{"compound": "BiGeTe3", "space_group": "Cmc21", "system": "temperature: 900, bands: hse06, doping: 20", "method": "Boltzmann transport with scattering in proportion to the density of states (r2SCAN's bands fitted to HSE06's, with spin-orbit coupling)", "thermoelectric power for 10²⁰ electrons/cm³ at 900 K assuming a relaxation time inversely proportional to the density of states [uV/K]": 20, "S (p = 10²⁰ cm⁻³, T = 900 K, τ⁻¹ ∝ DOS) [uV/K]": 53}